Calculations on the reaction Mo((CH3)3CN)2(N(CH3)2)2* → Mo((CH3)3CN)(N(CH3)2)2* + (CH3)3CN* on Mo(110) precovered with 9.1 O per nm² (1.75 nm² cell) with rev-vdW-DF2 (remark: this method missed its lab check on clean surfaces' barriers; the layer rearranges into a higher form than its reference, and a lower one may exist) yield an activation barrier from the adsorbed reactant of 0.41 eV.
Calculations on antipolar orthorhombic (Pbca) Hf0.5Zr0.5O2 with V on 12.5% of the cation sites and N on 6.25% of the anion sites (stress-free, one quasi-random Hf14Zr14V4O60N4 cell) with DFT-LDA (remark: not checked against measurements) yield a computed band gap (counting any defect levels) of 2.10 eV.
With r2SCAN+rVV10, we obtain for Al₀.₇₅Sc₀.₂₅N (wurtzite), O content 6.25% of anion sites, compensating cation vacancies 2.08% of cation sites ((0001) film at -2% biaxial strain, one quasi-random Al35Sc12N45O3 cell) (remark: this method missed its lab check) an optical permittivity perpendicular to c of 4.64 and an optical permittivity along c of 4.80.
With r2SCAN+rVV10//rev-vdW-DF2, we obtain for the reaction C6H6* → cyclo[CCHCHCHCHCH]* + H* on Si-terminated hexagonal MoSi2(10-11) (remark: not checked against measurements) a reaction energy (each species adsorbed separately) of -0.44 eV.